Q: What does a symmetry test for piezoelectricity give for AlNaS2 (C2/c, No. 15)?
A: The unsigned longitudinal piezoelectric modulus d in the c direction is 0.0 pC/N, the maximum thickness-mode coupling k_t² for longitudinal bulk acoustic waves is 0.0 %, the maximum longitudinal piezoelectric strain coefficient is 0.0 pC/N, the maximum longitudinal piezoelectric constant e_33 is 0.00 C m⁻², the maximum e31,f is 0.00 C m⁻² and the largest g_33 over all crystal orientations is 0 mV m/N.

In the lab, IrSbS (pyrite type, P213) shows a density of 10.45 g/cm³ (298 K, ordered, X-ray density).
Q: What does DFT-r2SCAN give for IrSbS (Pca2_1, No. 29)?
A: The mass per unit volume is 10.25 g cm⁻³, the E_hull (compound itself excluded from the hull) is -107 meV per atom and the cohesive energy per atom is 4.77 eV atom⁻¹.